With HSE06 hybrid DFT, we obtain for Bi₂InCrO₆ (101̄) in P2₁/c, #14 (terminated by 2 O, with O, Bi₂InCr, O, 2 O and O beneath, from the bulk band edges) an ionization potential of 5.61 eV.